Simulation summary

Calculations on HfNbMn2 (P4/mmm) with r²SCAN yield an absorption cross section per unit volume of a small sphere in water from 400 to 700 nm of 11 μm²/μm³ and an absorption cross section per unit volume of a small sphere in water from 700 to 1350 nm of 3.5 μm²/μm³.
With r²SCAN, we obtain for ScPt6Cu (P4/mmm) an absorption cross section per unit volume of a small sphere in water from 400 to 700 nm of 12 μm²/μm³ and an absorption cross section per unit volume of a small sphere in water from 700 to 1350 nm of 4.2 μm²/μm³.
With r²SCAN, we obtain for CaAu7Zn5 (Imm2) an absorption cross section per unit volume of a small sphere in water from 400 to 700 nm of 17 μm²/μm³ and an absorption cross section per unit volume of a small sphere in water from 700 to 1350 nm of 2.5 μm²/μm³.
Calculations on WMoRh (I4mm) with r²SCAN yield an absorption cross section per unit volume of a small sphere in water from 400 to 700 nm of 8.1 μm²/μm³ and an absorption cross section per unit volume of a small sphere in water from 700 to 1350 nm of 2.8 μm²/μm³.